Calculated properties

[r2SCAN meta-GGA] H interstitial defect in amorphous InGaZnO4, cooling rate = 3 K/ps, charge state +1, OH group bound to Ga (1.84 Å) and Zn (2.02 Å) through O, H···O distance to the next O 1.95 Å (remark: a learned potential made the glass; this method's wavenumbers just missed their lab check): harmonic O-H stretching frequency = 3380 cm⁻¹, R_O-H = 0.983 Å, q_Bader(H) = 0.63 e